| Formula | Case | Functional | Remark | O 1s binding energy shift without final-state effects, relative to the O average in the defect-free film [eV] | Initial-state ΔBE(O 1s) vs. the same atom without the defect [eV] |
|---|---|---|---|---|---|
| amorphous InGaZnO4 with a low mass density of 4.75 g cm⁻³ | O atom (bonded to 1 In, 1 Ga and 1 Zn; 2.91 Å from the defect) at interstitial H (charge -1; as H on metal; nearest metals Ga at 1.5 Å, Ga at 3.2 Å and In at 4.0 Å) | DFT (r2SCAN) | not checked against measurements; a learned potential made the glass; usually not the lowest form at this charge; without the cell's charged background, about 0.2 eV higher per unit of positive charge; with the core hole its sign may differ | -0.44 | -0.15 |